Computed values

Within PBE, rhombohedral HfNbCN (R3m, No. 160) is found to have a density of states within about 0.4 eV of the Fermi energy of 0.331 states/eV per atom. Within GFN1-xTB (tight binding), tetragonal AlGaP2 (P-4m2, No. 115) (4 + 4 superlattice) is found to have an average volume per atom of 22 Å^3/atom. Within PET-OMat-S (machine-learned potential), rhombohedral B4N2AsP (R3m, No. 160) (1 + 1 superlattice) is found to have a formation energy from the elements of -0.1 eV per atom. orthorhombic ZrNbTi2Ge4 (Pmmm, No. 47) (1 + 1 superlattice) was studied in PBEsol, where its formation energy from the elements equals -0.5 eV per atom. Within PET-OMAD-S (machine-learned potential), TiZrSi (Cmcm) is found to have a Hill-averaged shear modulus GH of 67.81 GPa, a Young's modulus (Voigt–Reuss–Hill average) of 171.1 GPa and a maximum zone-centre phonon frequency ω_max of the modelled cell of 402.5 cm⁻¹. Within HSE06@PBE, rhombohedral LaLu2AlO6 (R3, No. 146) is found to have a theoretical Eg of 5.9 eV. Within PET-OMAD-S (machine-learned potential), orthorhombic Mg2ZnCdHg2Te6 (Pmm2, No. 25) (1 + 1 superlattice) is found to have a bulk modulus K of 40 GPa. InMgSiN3 (Cc) was studied in r2SCAN, where its mass per unit volume equals 4.806 g/cm3, its average nearest-neighbor distance equals 1.856 Å, its unit-cell edge length a equals 9.886 Å, its b-axis length equals 5.711 Å, its lattice parameter c equals 5.122 Å and its conventional unit cell angle β equals 90.16 degrees.